Calculated properties

Q: What does DFT (r2SCAN) give for cubic intermetallic YMgIr4 [F-43m]?
A: The field gradient Vzz (Ir) is -20.2 ×10²¹ V/m², the field gradient's asymmetry (Ir) is 0.00, the quadrupole coupling size (Ir) is 398 MHz and the highest NQR line (Ir) is 199 MHz.

Q: What does r2SCAN + SOC give for orthorhombic Cs2MnSnTe4 (cesium manganese tin telluride) [Fddd]?
A: The orbital moments (spins along [−0.02 0.07 1], Mn) is 0.032 μB, the orbital moments (spins along [−0.02 0.07 1], Te) is -0.003 μB, the orbital moments (spins along [−0.08 1 −0.02], Mn) is 0.032 μB and the orbital moments (spins along [−0.08 1 −0.02], Te) is -0.003 μB.

Q: What does DFT (r2SCAN) give for monoclinic intermetallic Ta5Mo2 [C2/m]?
A: The lowest plasmon is 14.56 eV.

Q: What does DFT (r2SCAN) give for Y4C2Bi [Cmcm]?
A: The nearest neighbours (Y–C) is 2.43 Å and the nearest neighbours (Y–Bi) is 3.08 Å.

Task: estimate the r2SCAN+U result for orthorhombic Ca(VO)2(PO4)2 [Fdd2].
Answer: rms displacement along one axis at 0 K (Ca) 0.053 Å, rms displacement along one axis at 0 K (V) 0.038 Å, rms displacement along one axis at 0 K (P) 0.038 Å and rms displacement along one axis at 0 K (O) 0.056 Å

Task: estimate the r2SCAN + SOC result for tetragonal intermetallic V2PdPt [P4/mmm].
Answer: magnetic anisotropy constant -1.53 MJ/m³ and magnetic anisotropy energy -0.27 meV per magnetic atom

Q: What does r2SCAN + SOC give for monoclinic Ca2CrHfO6 (calcium chromium hafnium oxide) [P21/c]?
A: The magnetic anisotropy constant is 0.16 MJ/m³, the magnetic anisotropy energy is 0.12 meV per magnetic atom, the magnetic anisotropy field is 2.0 T, the magnetic hardness parameter is 2.25 and the bound on the energy product is 8 kJ/m³.

Task: estimate the PBEsol on HSE06 bands + SOC result for electron carriers in HfZrO4 (hafnium zirconium oxide) [Cmmm] (remark: The power factor isn't converged with the carriers' mesh of wavevectors).
Answer: drift mobility at 300 K 37 cm²/(V s), weighted mobility at 300 K 98 cm²/(V s), diffusion coefficient at 300 K 0.96 cm²/s, momentum relaxation time at 300 K 19 fs, acoustic branches share of resistance to nearest 5 percent 0.00 and conductivity mass at 300 K 0.94 m_e

Task: estimate the DFT (r2SCAN) result for cubic intermetallic V6RhSn [Pm-3] (remark: The state that began with all its spins parallel has lost its moments, and lies 2.4 meV per spin above this order in r2SCAN, which is far less than parallel spins do in the model. So its spins don't follow the model, and none of these values can be relied on).
Answer: mean field temperature 155 K and Curie Weiss temperature -148 K

Q: What does DFT (r2SCAN) give for the Mössbauer signal from 197Au nuclei in hexagonal intermetallic Pd5AuAl3 [P63/mcm]?
A: The quadrupole splitting (Au) is -1.57 mm/s, the field gradient Vzz (Au) is -14.8 ×10²¹ V/m² and the field gradient's asymmetry (Au) is 0.00.

Task: estimate the r2SCAN + SOC result for hexagonal InS (indium sulfide) [P63/mmc].
Answer: undoped Seebeck coefficient (600 K) -436 μV/K

Q: What does r2SCAN+U give for TiTa3O6 [R-3]?
A: The electron polaron mass is 7.7 m_e and the hole polaron mass is 4.1 m_e.

Q: What does DFT (r2SCAN) give for monoclinic Ag2HgSiSeS3 [Cm]?
A: The field gradient Vzz (Hg) is 21.0 ×10²¹ V/m², the field gradient's asymmetry (Hg) is 0.42, the quadrupole coupling size (Hg) is 197 MHz and the highest NQR line (Hg) is 101 MHz.

Task: estimate the DD-RSH-CAM result for substitutional vanadium on the Zn site in rhombohedral Ba3SrZn2W2O12 [R3m] (site at 0 0 0.12, multiplicity 3, Wyckoff letter a) (remark: further charges may be stable).
Answer: transition level above valence band (+2/+1) 2.94 eV, transition level below conduction band (+2/+1) 2.63 eV and transition level below conduction band (+1/0) 1.05 eV

Task: estimate the r2SCAN with HSE06 band edges result for the point defect Ta(Hf) in orthorhombic RbHfF5 (rubidium hafnium fluoride) [Cmce] (growth conditions most conducive to defect formation).
Answer: formation energy with Fermi level at valence band top (charge +1) -5.45 eV, formation energy with Fermi level at valence band top (charge 0) 1.01 eV and formation energy with Fermi level at valence band top (charge -1) 9.39 eV

Q: What does r2SCAN + SOC give for hole-type charge carriers in rhombohedral Cd4ZnSe5 (cadmium zinc selenide) [R3m] (remark: The undoped crystal's own electrons and holes change the coefficient by 10 μV/K or more up to 10¹⁸ per cm³ at 900 K, and the second set's often at heavier doping and lower temperature too. Those values hang on the gap, and on giving electrons and holes the same relaxation time. r2SCAN usually makes a gap too narrow. HSE06 gives these bands a gap of 1.45 eV)?
A: The highest power factor over relaxation time (600 K) is 19 ×10¹⁰ W/(m K² s).